Simulation summary

We ran AM05 on Ti2Ag2Cu2AlGa in P-4m2 (remark: doubtful: it includes the strain energy of another functional's geometry) and found that its energy of mixing ΔE_mix (reference states: TiAgCuAl and TiAgCuGa, both in space group F-43m) is -2.603 meV per atom.